When a neutral Mo vacancy in Al2MoO6 (space group P42/mnm) is calculated with r2SCAN, the net magnetic moment of the vacancy supercell relative to the pristine supercell is 2 μ_B.
When melilite-type Y2Be2SiO7 is calculated with HSE06, the theoretical band gap is 7.00 eV.